Simulation summary

r2SCAN predicts that Mg2ZnN2 in Ibca has a shear modulus of 80 GPa and a Young's modulus of 200 GPa.
r2SCAN+rVV10 predicts that Cs2AsTe3 in P2_1/c has a shear modulus of 7 GPa and a Young's modulus of 18 GPa.
r2SCAN gives K5Ba3Bi4Hf4O24 in P-43m a shear modulus of 93 GPa and a Young's modulus of 230 GPa.
r2SCAN predicts that GeNb2O7 in C2 has a shear modulus of 69 GPa and a Young's modulus of 171 GPa.